First-principles data

When chalcopyrite silver gallium selenide (110) (6.4 Å slab) is calculated with PBE, the mean nearest-neighbour (NN) spacing is 2.443 Å, the distance between the top and bottom atomic planes of the slab is 5.072 Å and the shortest interatomic contact is 2.336 Å.

We ran PBEsol on the (11-20) surface of BiSbTe (P3m1) (6.6 Å film) and found that its mean nearest-neighbour (NN) spacing is 2.919 Å, its distance between the top and bottom atomic planes of the slab is 6.918 Å and its shortest interatomic contact is 2.843 Å.

We ran PBE on a (110)-oriented film of HfRu (thickness ≈ 9 Å, Ti substituted for the outermost Hf) and found that its mean nearest-neighbour (NN) spacing is 2.643 Å, its out-of-plane distance between the outermost atoms is 6.568 Å and its distance from a substituent to the closest unsubstituted atom of the slab is 2.648 Å.

We ran r2SCAN+D3(BJ) on an isolated sheet of monoclinic ordered Hf0.5Zr0.5SeTe (P2/m) (number of layers: 1) and found that its mean nearest-neighbour (NN) spacing is 2.745 Å, its out-of-plane distance between the outermost atoms is 3.650 Å, its a-axis lattice constant is 3.883 Å and its unit-cell parameter b is 6.714 Å.

When tetragonal KInTe2 (101) (I4/mcm) (5.7 Å slab) is calculated with PBE, the mean nearest-neighbour (NN) spacing is 3.020 Å, the distance between the top and bottom atomic planes of the slab is 4.156 Å and the shortest interatomic contact is 2.831 Å.

When orthorhombic ordered NbAs0.5P0.5 (010) (Imm2) (10.1 Å slab) is calculated with LDA, the mean nearest-neighbour (NN) spacing is 2.499 Å, the distance between the top and bottom atomic planes of the slab is 8.754 Å and the shortest interatomic contact is 2.444 Å.

We ran PBEsol on monoclinic Ni3In2Bi2 (001) (C2/m) (10.2 Å slab) and found that its mean nearest-neighbour (NN) spacing is 2.569 Å, its distance between the top and bottom atomic planes of the slab is 8.063 Å and its shortest interatomic contact is 2.535 Å.

We ran PBE on orthorhombic iron monoboride (001) (Cmcm) (5.9 Å slab) and found that its mean nearest-neighbour (NN) spacing is 1.926 Å, its distance between the top and bottom atomic planes of the slab is 4.342 Å and its shortest interatomic contact is 1.774 Å.

We ran PBE+D3(BJ) on a sheet of SbP (Aem2) (2 layers) and found that its mean nearest-neighbour (NN) spacing is 2.462 Å, its out-of-plane distance between the outermost atoms is 7.751 Å and its mean layer spacing is 5.276 Å.

We ran PBEsol on the (11-20) surface of A-type Y2O3 (P-3m1) (7.3 Å film) and found that its mean nearest-neighbour (NN) spacing is 2.157 Å, its distance between the top and bottom atomic planes of the slab is 5.696 Å and its shortest interatomic contact is 2.084 Å.

We ran PBE on trigonal Zn3SSe2 (11-20) (P3m1) (6.0 Å slab) and found that its mean nearest-neighbour (NN) spacing is 2.369 Å, its distance between the top and bottom atomic planes of the slab is 4.383 Å and its shortest interatomic contact is 2.281 Å.

We ran PBE on the (001) surface of CsI3 (Pnma) (15.7 Å film) and found that its mean nearest-neighbour (NN) spacing is 3.196 Å, its distance between the top and bottom atomic planes of the slab is 15.53 Å and its shortest interatomic contact is 2.860 Å.

When a (010)-oriented film of CdAs (thickness ≈ 8 Å, P substituted for the outermost As) is calculated with PBEsol, the mean nearest-neighbour (NN) spacing is 2.453 Å, the out-of-plane distance between the outermost atoms is 5.238 Å and the distance from a substituent to the closest unsubstituted atom of the slab is 2.358 Å.

When tetragonal CoNi2Si6 (100) (I4/mmm) (7.6 Å slab) is calculated with PBE, the mean nearest-neighbour (NN) spacing is 2.324 Å, the distance between the top and bottom atomic planes of the slab is 5.855 Å and the shortest interatomic contact is 2.274 Å.

We ran PBEsol on an isolated sheet of Nb2PdS6 and found that its mean nearest-neighbour (NN) spacing is 2.390 Å, its out-of-plane distance between the outermost atoms is 3.662 Å, its a-axis lattice constant is 3.226 Å, its unit-cell parameter b is 17.94 Å and its mean interatomic distance between niobium and its 7 nearest neighbouring atoms is 2.489 Å.

We ran r2SCAN on the (110) surface of IrRhAl2 (P4/mmm) (6.3 Å film) and found that its mean nearest-neighbour (NN) spacing is 2.549 Å, its distance between the top and bottom atomic planes of the slab is 4.332 Å and its shortest interatomic contact is 2.517 Å.

When hexagonal Ta2NbN3 (10-10) (P-62m) (18.0 Å slab) is calculated with PBEsol, the mean nearest-neighbour (NN) spacing is 2.055 Å, the distance between the top and bottom atomic planes of the slab is 17.02 Å and the shortest interatomic contact is 1.965 Å.

When an isolated sheet of rhombohedral ordered GaTe0.5Se0.5 (R3m) (number of layers: 1) is calculated with r2SCAN+D3(BJ), the mean nearest-neighbour (NN) spacing is 2.497 Å, the out-of-plane distance between the outermost atoms is 4.836 Å and the a-axis lattice constant is 3.919 Å.

We ran PBE on ilmenite sodium niobate (10-11) (8.9 Å slab) and found that its mean nearest-neighbour (NN) spacing is 1.966 Å, its distance between the top and bottom atomic planes of the slab is 8.458 Å and its shortest interatomic contact is 1.775 Å.

When a sheet of Sn2S3Se (Pmn21) (1 layer) is calculated with PBE+D3(BJ), the mean nearest-neighbour (NN) spacing is 2.606 Å, the out-of-plane distance between the outermost atoms is 3.118 Å, the a-axis lattice constant is 3.705 Å and the unit-cell parameter b is 6.408 Å.

We ran PBE on the (11-20) surface of Pb2SSe (R-3m) (10.8 Å film) and found that its mean nearest-neighbour (NN) spacing is 2.899 Å, its distance between the top and bottom atomic planes of the slab is 8.671 Å and its shortest interatomic contact is 2.823 Å.

We ran PBEsol on cubic iron (001) (Fm-3m) (3.4 Å slab) (remark: doubtful) and found that its mean nearest-neighbour (NN) spacing is 2.267 Å, its distance between the top and bottom atomic planes of the slab is 1.487 Å and its shortest interatomic contact is 2.267 Å.

We ran PBEsol on beta-GaAlO3 (100) (17.5 Å slab) and found that its mean nearest-neighbour (NN) spacing is 1.847 Å, its distance between the top and bottom atomic planes of the slab is 15.71 Å and its shortest interatomic contact is 1.811 Å.

We ran r2SCAN on tetragonal Ga2AlSb3 (100) (I-4m2) (4.4 Å slab) and found that its mean nearest-neighbour (NN) spacing is 2.609 Å, its distance between the top and bottom atomic planes of the slab is 2.806 Å and its shortest interatomic contact is 2.602 Å.

We ran PBEsol on the (100) surface of SrPd2As2 (I4/mmm) (4.4 Å film) and found that its mean nearest-neighbour (NN) spacing is 2.551 Å, its distance between the top and bottom atomic planes of the slab is 2.465 Å and its shortest interatomic contact is 2.445 Å.

We ran PBE on monoclinic YInB2N4 (010) (Cm) (5.8 Å slab) and found that its mean nearest-neighbour (NN) spacing is 1.628 Å, its distance between the top and bottom atomic planes of the slab is 5.508 Å and its shortest interatomic contact is 1.312 Å.

When the (11-20) surface of InGaAsSb (R3m) (6.6 Å film) is calculated with PBE, the mean nearest-neighbour (NN) spacing is 2.579 Å, the distance between the top and bottom atomic planes of the slab is 4.926 Å and the shortest interatomic contact is 2.452 Å.

When a sheet of WMoS4 (Pmmn) (1 layer) is calculated with r2SCAN+D3(BJ), the mean nearest-neighbour (NN) spacing is 2.402 Å, the out-of-plane distance between the outermost atoms is 3.118 Å, the a-axis lattice constant is 3.172 Å and the unit-cell parameter b is 5.496 Å.

When tetragonal NiCuAl2 (110) (P4/mmm) (6.2 Å slab) is calculated with PBE, the mean nearest-neighbour (NN) spacing is 2.499 Å, the distance between the top and bottom atomic planes of the slab is 4.286 Å and the shortest interatomic contact is 2.416 Å.

We ran PBE on an isolated sheet of GeBiSbTeSe3 and found that its mean nearest-neighbour (NN) spacing is 2.872 Å, its out-of-plane distance between the outermost atoms is 10.49 Å, its a-axis lattice constant is 4.155 Å, its mean interatomic distance between tellurium and its 3 nearest neighbouring atoms is 2.982 Å and its mean interatomic distance between selenium and its 3 nearest neighbouring atoms is 2.854 Å.

When tetragonal LaAuSb2 (100) (P4/nmm) (8.8 Å slab) is calculated with LDA, the mean nearest-neighbour (NN) spacing is 2.866 Å, the distance between the top and bottom atomic planes of the slab is 7.337 Å and the shortest interatomic contact is 2.658 Å.

When rhombohedral GaBAsSb (11-20) (R3m) (3.8 Å slab) is calculated with PBEsol, the mean nearest-neighbour (NN) spacing is 2.156 Å, the distance between the top and bottom atomic planes of the slab is 2.581 Å and the shortest interatomic contact is 2.011 Å.